DFT-PBEsol run on La2AsTe [P4/mmm] finished: formation energy = -1.57 eV per atom
SG4 run on thallium gallium aluminum phosphide TlGa4AlP6 [#156] (remark: doubtful: it includes the strain energy of another functional's geometry) finished: formation energy = -0.26 eV per atom
LAK run on potassium sodium gold arsenide KNa2Au3As2 [#166] finished: formation energy = -0.54 eV per atom
BLYP run on NaBaScWO6 [F-43m] (remark: doubtful: it includes the strain energy of another functional's geometry) finished: formation energy = -2.80 eV per atom
RPA@r2SCAN run on TiMoNiAl [F-43m] finished: formation energy = -0.19 eV per atom
DFT (LDA) run on AgPbTeF [P4/nmm] (remark: doubtful: it includes the strain energy of another functional's geometry) finished: formation energy = -1.03 eV per atom
MACE-MPA-0 (machine-learned potential) run on ordered Sn0.625Si0.375 [#6] finished: formation energy = 0.13 eV per atom
rVV10 run on Mo3S5Te [#8] finished: formation energy = -0.83 eV per atom
RPA@r2SCAN run on SrCa3O4 [Pm-3m] finished: formation energy = -3.15 eV per atom
PBEsol+D3 run on SrMg2AsSb [#156] finished: formation energy = -0.86 eV per atom
PET-MAD-S 1.6 (machine-learned potential) run on rubidium cadmium thallium chloride RbCdTlCl6 [#149] finished: formation energy = -1.40 eV per atom
DFT (LDA) run on Ga6AlP3As4 [#160] (remark: doubtful: it includes the strain energy of another functional's geometry) finished: formation energy = -0.38 eV per atom
optB88-vdW run on CaAg3Ga2 [Cmmm] (remark: doubtful: it includes the strain energy of another functional's geometry) finished: formation energy = -0.25 eV per atom
hybrid DFT (HSE06) run on cesium tantalate (CsTaO3) [#65] finished: formation energy = -2.49 eV per atom
DFT-PBEsol run on ordered In0.25Ga0.75Sb [#25] finished: formation energy = -0.10 eV per atom
DFT (LDA) run on TiNbSi3C5 [#156] finished: formation energy = 0.00 eV per atom
SevenNet-l3i5 (machine-learned potential) run on Ca4Sc6O13 [I-43m] finished: formation energy = -3.16 eV per atom
DFT-PBEsol run on Ca-La-Ru-Cu compound CaLaRuCu [#38] finished: formation energy = -0.07 eV per atom
PET-MAD-S 1.6 (machine-learned potential) run on Zr5GeTa2C2 [#139] finished: formation energy = -0.07 eV per atom
LAK run on cadmium mercury zinc telluride CdHg2Zn2Te5 [#119] (remark: doubtful: it includes the strain energy of another functional's geometry) finished: formation energy = -0.35 eV per atom
AM05 run on Rh-Pt-Ga compound RhPt2Ga2 [#164] finished: formation energy = -0.54 eV per atom
RPA@r2SCAN run on Ba2HFBr2 [P-4m2] finished: formation energy = -2.59 eV per atom
DFT-PBEsol run on cobalt digermanide (CoGe2) [#58] finished: formation energy = -0.13 eV per atom
r2SCAN+rVV10 run on Ti-Rh-Al compound TiRhAl [#194] finished: formation energy = -0.82 eV per atom